Simulation summary

Calculations on cubic KLi3Br4 (Pm-3m, cubic) with PBE+D3 yield a ΔE_f of -1.89 eV per atom.